Within LAK ΔSCF on r2SCAN geometries, an In atom (with a share of the trapped electrons; neighbours O at 2.09, 2.12 and 2.22 Å; nearest metal Ga at 2.74 Å; 1.74 Å from the defect) at an O vacancy with one H 3.6 Å away (charge -1; as H on metal; the missing O was bonded to 3 In; the metals nearest to the vacant site are Ga at 1.7 Å, In at 1.7 Å, In at 2.3 Å, In at 3.1 Å and In at 3.1 Å) in amorphous 3:1:1 indium-gallium-zinc oxide (remark: not checked against measurements; a learned potential made the glass; it may ionize in a larger cell; metals trap two of the electrons, and in HSE06 such forms are almost never as stable as charge +1; without the cell's charged background, about 0.2 eV higher per unit of positive charge) is found to have a ΔBE(In 3d) relative to the In mean in the defect-free film of -0.37 eV. Sn on In's site next to a vacancy of P in zinc-blende InP in F-43m (charge 0, atom: In with 3 P at 2.59 to 2.71 Å and 1 In at 3.05 Å, 2.1 Å from the defect) was studied in r2SCAN ΔSCF (remark: such values missed their lab check, which had only other elements; one k-point can split like atoms by about 0.3 eV), where its In 3d binding energy shift with respect to the pristine bulk equals -0.21 eV, its In 3d initial-state CLS vs. defect-free bulk equals -0.01 eV and its final-state term of the In 3d CLS (referenced to the defect-free bulk) equals -0.20 eV. Within r2SCAN ΔSCF, an In atom (with a share of the trapped electrons; neighbours O at 2.12, 2.28, 2.34, 2.38 and 2.43 Å; nearest metal Zn at 2.77 Å; 2.74 Å from the defect) at interstitial H (charge -1; as a hydroxyl; nearest metals Zn at 2.5 Å, In at 2.5 Å, Zn at 2.5 Å, Zn at 2.6 Å and In at 2.7 Å) in amorphous In-Ga-Zn oxide (In:Ga:Zn = 2:1:3) (remark: not checked against measurements; a learned potential made the glass; it may ionize in a larger cell; metals trap two of the electrons, and in HSE06 such forms are almost never as stable as charge +1; without the cell's charged background, about 0.2 eV higher per unit of positive charge) is found to have a ΔBE(In 3d) relative to the In mean in the defect-free film of -0.82 eV. Within HSE06 ΔSCF on r2SCAN geometries, an In atom (with a share of the trapped electrons; neighbours O at 2.14, 2.19, 2.24 and 2.25 Å; nearest metal In at 2.91 Å; 2.26 Å from the defect) at an O vacancy holding one H (charge -1; as H on metal; the missing O was bonded to 2 In and 2 Zn; nearest metals Zn at 1.7 Å, Zn at 2.0 Å, In at 2.3 Å, In at 2.4 Å and Ga at 3.5 Å) in amorphous 5:1:3 indium-gallium-zinc oxide (remark: not checked against measurements; a learned potential made the glass; it may ionize in a larger cell; metals trap two of the electrons, and in HSE06 such forms are almost never as stable as charge +1; without the cell's charged background, about 0.2 eV higher per unit of positive charge) is found to have a ΔBE(In 3d) relative to the In mean in the defect-free film of -0.19 eV. Within r2SCAN ΔSCF, an In atom (neighbours O at 2.08, 2.15, 2.19, 2.42 and 2.61 Å; H at 1.75 Å; nearest metal Ga at 2.99 Å; 1.75 Å from the defect) at interstitial H (charge -1; as H on metal; nearest metals In at 1.7 Å, Ga at 1.8 Å, Ga at 2.5 Å, Zn at 3.1 Å and Ga at 3.4 Å) in amorphous In-Ga-Zn oxide (In:Ga:Zn = 1:2:1) (remark: not checked against measurements; a learned potential made the glass; usually not the lowest form at this charge; includes a lasting rearrangement of the glass; without the cell's charged background, about 0.2 eV higher per unit of positive charge) is found to have a ΔBE(In 3d) relative to the In mean in the defect-free film of 0.40 eV. Within HSE06 ΔSCF on r2SCAN geometries, an In atom (with a share of the trapped electrons; neighbours O at 2.10, 2.28 and 2.30 Å; nearest metal Zn at 2.63 Å; 2.08 Å from the defect) at an O vacancy holding one H (charge -1; as H on metal; the missing O was bonded to 2 In and 2 Zn; nearest metals Zn at 1.8 Å, Zn at 2.0 Å, In at 2.1 Å, In at 2.6 Å and Zn at 3.8 Å) in non-crystalline InGaZnO₄ (remark: not checked against measurements; a learned potential made the glass; it may ionize in a larger cell; metals trap two of the electrons, and in HSE06 such forms are almost never as stable as charge +1; without the cell's charged background, about 0.2 eV higher per unit of positive charge) is found to have a ΔBE(In 3d) relative to the In mean in the defect-free film of -0.78 eV. An In atom (with a share of the trapped electrons; neighbours O at 2.13, 2.18, 2.36, 2.38 and 2.58 Å; nearest metal In at 2.84 Å; 1.78 Å from the defect) at an O vacancy holding one H (charge -1; as H on metal; the missing O was bonded to 2 In and 1 Ga; nearest metals In at 1.8 Å, In at 1.8 Å, Ga at 2.1 Å, In at 3.1 Å and Ga at 3.2 Å) in amorphous 4:2:3 indium-gallium-zinc oxide was studied in LAK ΔSCF on r2SCAN geometries (remark: not checked against measurements; a learned potential made the glass; it may ionize in a larger cell; metals trap two of the electrons, and in HSE06 such forms are almost never as stable as charge +1; without the cell's charged background, about 0.2 eV higher per unit of positive charge), where its ΔBE(In 3d) relative to the In mean in the defect-free film equals -0.43 eV. An In atom (with a share of the trapped electrons; neighbours O at 2.12, 2.15, 2.18, 2.22 and 2.61 Å; nearest metal Ga at 2.61 Å; 3.73 Å from the defect) at interstitial H (charge -1; as a hydroxyl; nearest metals Ga at 2.3 Å, In at 2.4 Å, Ga at 2.6 Å, In at 2.6 Å and In at 3.4 Å) in In-Ga-O in the amorphous phase (In:Ga at. ratio 3:1) was studied in LAK ΔSCF on r2SCAN geometries (remark: not checked against measurements; a learned potential made the glass; it may ionize in a larger cell; metals trap two of the electrons, and in HSE06 such forms are almost never as stable as charge +1; without the cell's charged background, about 0.2 eV higher per unit of positive charge), where its ΔBE(In 3d) relative to the In mean in the defect-free film equals -0.64 eV. An In atom (neighbours O at 2.09, 2.12, 2.18 and 2.21 Å; H at 1.81 Å; nearest metal Ga at 3.20 Å; 1.81 Å from the defect) at an O vacancy holding two H (charge 0; as two H on metals; the missing O was bonded to 2 In and 2 Ga; nearest metals In at 1.9 Å, Ga at 2.1 Å, In at 2.1 Å, Ga at 2.9 Å and Ga at 3.4 Å) in In-Ga-O in the amorphous phase (In:Ga at. ratio 2:1) was studied in HSE06 ΔSCF on r2SCAN geometries (remark: not checked against measurements; a learned potential made the glass; includes a lasting rearrangement of the glass), where its ΔBE(In 3d) relative to the In mean in the defect-free film equals 0.00 eV. Within r2SCAN ΔSCF, an In atom (neighbours O at 2.07, 2.13, 2.18 and 2.19 Å; H at 1.86 Å; nearest metal In at 3.18 Å; 1.86 Å from the defect) at an O vacancy holding two H (charge +2; as one H on metal and a hydroxyl; the missing O was bonded to 3 In; nearest metals In at 2.0 Å, In at 2.1 Å, In at 2.3 Å, Zn at 3.4 Å and In at 3.6 Å) in In-Zn-O in the amorphous phase (In:Zn at. ratio 5:1) (remark: not checked against measurements; a learned potential made the glass; without the cell's charged background, about 0.2 eV higher per unit of positive charge) is found to have a ΔBE(In 3d) relative to the In mean in the defect-free film of 0.52 eV. Within LAK ΔSCF on r2SCAN geometries, a metal with a share of the trapped electrons at interstitial H (charge -1; with two electrons trapped on metals) in amorphous 2:2:1 indium-gallium-zinc oxide (remark: not checked against measurements; a learned potential made the glass; without the cell's charged background, about 0.2 eV higher per unit of positive charge; some sites may ionize in a larger cell; some sites aren't minima in HSE06; some sites include a lasting rearrangement of the glass; most sites are probably less stable than at charge +1) is found to have an In 3d core-level shift (CLS) averaged over the 19 sites with 4 O as bonded neighbours and referenced to the mean In binding energy in the defect-free film of -0.42 eV. Zn on Ga's site next to a vacancy of As in CuAu-I ordered InGaAs2 in P-4m2 (In and Ga in alternate (001) planes (the real alloy is mostly random), charge 0, atom: In with 3 As at 2.69 to 2.75 Å and 1 In at 3.03 Å, 2.1 Å from the defect) was studied in PBEsol ΔSCF on r2SCAN geometries (remark: such values missed their lab check, which had only other elements; one k-point can split like atoms by about 0.3 eV), where its In 3d binding energy shift with respect to the pristine bulk equals -0.05 eV.